Calculated properties

Within r²SCAN, SrNi2In (space group R-3m) is found to have a L* value of 76, an a* of 0.00, a CIE b* of -2 and a C* (CIELAB color) of 2.
Within r²SCAN, monoclinic CuIr3Rh2 (space group C2/c) is found to have a L* value of 90, an a* of 0.00, a CIE b* of 3 and a C* (CIELAB color) of 3.
tetragonal PdNb2Ti (space group P4mm) was studied in r²SCAN, where its L* value equals 84, its a* equals 0.00, its CIE b* equals 7 and its C* (CIELAB color) equals 7.
Sc2WAl3 (space group P63/mmc) was studied in r²SCAN, where its L* value equals 78, its a* equals 1, its CIE b* equals -2 and its C* (CIELAB color) equals 2.
Within r²SCAN, orthorhombic ZrSi2 (space group Pnma) is found to have a L* value of 77, an a* of 0.00, a CIE b* of 1 and a C* (CIELAB color) of 1.
Within r²SCAN, Ni5Cu (space group P4/mmm) is found to have a L* value of 86, an a* of 0.00, a CIE b* of 1 and a C* (CIELAB color) of 1.
Pd3Ag5 (space group Cmmm) was studied in r²SCAN, where its L* value equals 78, its a* equals 2, its CIE b* equals 5 and its C* (CIELAB color) equals 5.
Y4InSnN (space group Cmcm) was studied in r²SCAN, where its L* value equals 71, its a* equals 5, its CIE b* equals 5 and its C* (CIELAB color) equals 8.
Within r²SCAN, orthorhombic AuPt2Ca2 (space group Immm) is found to have a L* value of 73, an a* of 2, a CIE b* of 7 and a C* (CIELAB color) of 8.
Within r2SCAN+rVV10, cubic NpSb (space group Fm-3m) is found to have a L* value of 68, an a* of 1, a CIE b* of 1 and a C* (CIELAB color) of 1.
Within r²SCAN, tetragonal CoTa4Si (space group P4/mcc) is found to have a L* value of 78, an a* of 0.00, a CIE b* of -1 and a C* (CIELAB color) of 1.
Within r²SCAN, orthorhombic Ni6Sr3Sb4P2 (space group Immm) is found to have a L* value of 73, an a* of 0.00, a CIE b* of 9 and a C* (CIELAB color) of 9.
In6SnBi (space group P4/mmm) was studied in r²SCAN, where its L* value equals 94, its a* equals 0.00, its CIE b* equals 0.00 and its C* (CIELAB color) equals 0.00.
tetragonal ZnFe4Ti3 (space group P4/mmm) was studied in r²SCAN, where its L* value equals 75, its a* equals -1, its CIE b* equals 1 and its C* (CIELAB color) equals 1.
monoclinic In5Pd2La4 (space group P2/m) was studied in r²SCAN, where its L* value equals 78, its a* equals 1, its CIE b* equals 6 and its C* (CIELAB color) equals 6.
tetragonal Au2Sc (space group I4/mmm) was studied in r²SCAN, where its L* value equals 78, its a* equals -5, its CIE b* equals 4 and its C* (CIELAB color) equals 6.
Within r²SCAN, La3Pd2Al4 (space group C2/m) is found to have a L* value of 80, an a* of 1, a CIE b* of 1 and a C* (CIELAB color) of 1.
CaIrB (space group P-6m2) was studied in r²SCAN, where its L* value equals 69, its a* equals -4, its CIE b* equals -14 and its C* (CIELAB color) equals 15.
Within r²SCAN, hexagonal Zn3Cu2Zr (space group P6/mmm) is found to have a L* value of 77, an a* of 5, a CIE b* of 8 and a C* (CIELAB color) of 9.
Within r²SCAN, tetragonal Au2PtMg (space group P4/mmm) is found to have a L* value of 84, an a* of 1, a CIE b* of 7 and a C* (CIELAB color) of 7.
CaIrGaSn (space group Cmc21) was studied in r²SCAN, where its L* value equals 74, its a* equals 6, its CIE b* equals 5 and its C* (CIELAB color) equals 8.
tetragonal CuYP2 (space group P4/nmm) was studied in r²SCAN, where its L* value equals 70, its a* equals 0.00, its CIE b* equals 6 and its C* (CIELAB color) equals 6.
tetragonal Zn2LaSi2 (space group P4/mmm) was studied in r²SCAN, where its L* value equals 80, its a* equals 0.00, its CIE b* equals 0.00 and its C* (CIELAB color) equals 0.00.
Within r²SCAN, orthorhombic RhCa4Sr (space group Immm) is found to have a L* value of 79, an a* of 3, a CIE b* of 9 and a C* (CIELAB color) of 10.